Calculated properties

| Crystal | Space group | System | Functional | Calculated band gap [eV] |
|---|---|---|---|---|
| Au3Ag | I4/mmm | (100) surface, 4.1 Å film | r²SCAN+SOC | 0.00 |
| CoTeBr | C2/m, monoclinic | two-dimensional (2D) nanosheet, 5 layers thick | LDA | 0.31 |
| Ca2TiSiSe2O12 | C2 | - | HSE | 4.29 |
| Fe5AlSi4 (1 1 0) surface | P4/mmm, tetragonal | 7.8 Å thin film | BEEF-vdW | 0.00 |